crystal, space group, case, method, remark, surface formation energy [J m-2]
VPd, P4/nmm, "(100) face, 9.2 Å slab", PBEsol+SOC, doubtful: it includes the strain energy of another functional's geometry, 2.36
Ti2AlC, R3m, "(11-20) surface, 4.5 Å film", GGA-PBEsol, -, 2.65
Pd₂In, Pnma, "(001) face, 16.5 Å slab", optPBE-vdW, doubtful: it includes the strain energy of another functional's geometry, 1.19
Pt₄PdZn₅, P4/mmm, "(110) face, 4.0 Å slab", MACE-MPA-0 (machine-learned potential), -, 1.41
CuZn₃Ga, Cmcm, "(010) face, 17.2 Å slab", HSE, doubtful: it includes the strain energy of another functional's geometry, 0.96
Ti₄CuGa₅, P4/m, "(110) face, 17.5 Å slab", HSE, doubtful: it includes the strain energy of another functional's geometry, 2.20
ZrTaSi, P4/nmm, "(100) face, 5.7 Å slab", GGA-PBEsol, -, 2.64
BaIr₂B₂, I4/mmm, "(101) face, 11.1 Å slab", GGA-PBEsol, -, 1.68